Formula  System  Method  Remark  ⁷¹Ga NMR quadrupolar coupling parameter C_Q [MHz]  Electric-field-gradient (EFG) asymmetry η
InGaZnO₄ with an amorphous structure  Ga atom (bonded to 4 O at 1.84 to 1.95 Å), quenched structure 1, no defects  r²SCAN  such values missed their lab check; a learned potential made the glass  18.9  0.65